DFT results

Pb2CoTeO6 [C2/m], Ga substituting for Co, 1 in 4; PBEsol+DMFT; largest lasting moment of a d shell in the paramagnet: 2.856 μB; largest instantaneous moment of a d shell: 2.888 μB
Pd4P [I41/a], (110) surface, 7.2 Å film; DFT-r2SCAN; surface energy: 1.38 J/m2
monoclinic MnNaO4Rb2 [P21/m], (0 1 0) slab, slab thickness = 8.9 Å; HSEsol; electron affinity: 2.22 eV
Ca2CuF8 [C2/m], (100) surface, 8.9 Å film; GAM (remark: doubtful: it includes the strain energy of another functional's geometry); surface energy: 0.46 J/m2
Zr7CN6 [C2/m], neutral N vacancy (site 1 of 3), 42-atom cell, from the pure elements; DFT-HSE06 (remark: doubtful: it includes the strain energy of another functional's geometry); formation energy: 3.21 eV
tetragonal AlCo2Zr2 [P4/mbm], (1 0 0) slab, slab thickness = 6.9 Å; PET-OMat-S (machine-learned potential); surface energy: 1.79 J/m2
tetragonal Co3Ru3Ta2 [P-4m2]; BLYP; density of states within about 0.4 eV of the Fermi level: 1.121 states/eV per atom
rhombohedral IrPt2Sc4Zn [R-3m], Zr dopant on a Sc site (ZrSc) (8-fold site), substitution level 1/16; DFT-r2SCAN; lattice constant a: 4.635 Å; lattice constant c: 22.77 Å; mean distance from the doped site to its 8 nearest neighbours: 2.817 Å; change in volume per atom: 0.531 %
tetragonal AuPdSn [I4mm], Cd dopant on an Au site (CdAu), substitution level 1/9; mBEEF (remark: doubtful: it includes the strain energy of another functional's geometry); substitution energy: 0.20 eV
orthorhombic CoFePt2 [Pmmm]; DFT-PBEsol; bulk modulus: 239 GPa
monoclinic AlN4ScSnZn [Pm]; LAK; hole mass (harmonic mean over directions): 0.592 m_e
orthorhombic N4WZn3 [Pmn21], Bi dopant on a Zn site (BiZn) (site 2 of 2), substitution level 1/12; DFT-HSE06; substitution energy: 4.19 eV